DFT results

With PBEsol, we obtain for Hf1 Zn5 Zr4 (P4/mmm) (under uniaxial strain of +0.8% in the [100] direction) a near-Fermi-level density of states (DOS, window half-width ≈ 0.2 eV) of 0.277 states/eV per atom, a total energy per atom referenced to zero strain of 0.263 meV per atom and a uniaxial stress σ (positive in tension) of 0.565 GPa.
With LDA+SOC, we obtain for S2 V1 (P-3m1) a near-Fermi-level density of states (DOS, window half-width ≈ 0.2 eV) of 0.717 states/eV per atom.
With PBEsol, we obtain for infinite-layer SrCuO2 (P4/mmm) a near-Fermi-level density of states (DOS, window half-width ≈ 0.2 eV) of 0.180 states/eV per atom, an avg. Fermi velocity vF of 6.697 10⁵ m/s, a VRH shear modulus G of 69.97 GPa, an E_VRH of 176.4 GPa, a single-crystal elastic constant C11 of 270.1 GPa and a single-crystal elastic constant C12 of 131.3 GPa.
Calculations on η-AuSn4 (Ccce) (under uniaxial strain of +1% in the [010] direction) with r2SCAN yield a near-Fermi-level density of states (DOS, window half-width ≈ 0.2 eV) of 0.406 states/eV per atom and a uniaxial stress σ (positive in tension) of 0.582 GPa.
Calculations on Cu1 La2 Ni1 Si4 (Amm2) with vdW-DF3-opt2 yield a near-Fermi-level density of states (DOS, window half-width ≈ 0.2 eV) of 0.293 states/eV per atom.
With r2SCAN, we obtain for Al5 Fe1 Mn4 (P4/mmm) (remark: doubtful: it relaxed to a cell whose proportions differ from the given one's by over 8%) a near-Fermi-level density of states (DOS, window half-width ≈ 0.2 eV) of 0.487 states/eV per atom, a spin polarisation in the vicinity of the Fermi level of -40.06 % and a largest single-site spin moment (m_max) of 2.828 Bohr magnetons.
With WC, we obtain for PtLi (Pmmn) (on the lattice of PtPd) a near-Fermi-level density of states (DOS, window half-width ≈ 0.2 eV) of 0.613 states/eV per atom and an avg. Fermi velocity vF of 4.056 10⁵ m/s.
With MGGAC, we obtain for Ag1 Al1 Cu1 Pt1 (Pmmm) (strained +0.75% in shear between [010] and [100]) a near-Fermi-level density of states (DOS, window half-width ≈ 0.2 eV) of 0.350 states/eV per atom and an avg. Fermi velocity vF of 7.582 10⁵ m/s.